Calculated properties

PBE0@PBE predicts that the (11-20) surface of InAlSb2 [P3m1] (6.7 Å film) has an ionisation energy of 5.6 eV.
PBE+SOC gives FeB-type hafnium monosilicide [Pnma] a density of states within about 0.2 eV of the Fermi energy of 0.216 states/eV per atom.
PBEsol predicts that tetragonal Cd₅S₂Se₂Te [I4̄m2] has a hole effective mass m_h* harmonically averaged over directions of 0.165 m_0, a Hill-averaged shear modulus G_H of 15.72 GPa, a Hill-averaged Young's modulus of 42.93 GPa, a single-crystal elastic constant C11 of 81.15 GPa and a single-crystal elastic constant C12 of 33.60 GPa.
r2SCAN predicts that O3-type sodium chromium disulfide(112̄0) [R3̄m] (7.1 Å slab) has a theoretical bandgap of 0.5 eV.